a Σ3(112) grain boundary in Mo by r2SCAN (on a learned potential's structure, mesh ang: 32) → γGB 0.71 J/m2
Cu Σ27(115) grain boundary by r²SCAN → γGB 0.81 J/m2, excess volume ΔV/A 0.174 Å, resistance-area product 0.082 fΩ m²